Within PET-MAD-S 1.6+D3(BJ) (machine-learned potential), cubic FrCsPb$_{2}$F$_{6}$ (Fm-3m) (remark: doubtful: the cell and its end members may not have kept one structure) is found to have an enthalpy of mixing ΔH$_{mix}$ from the Pm-3m end members FrPbF$_{3}$ and CsPbF$_{3}$ of -4.453 meV atom⁻¹.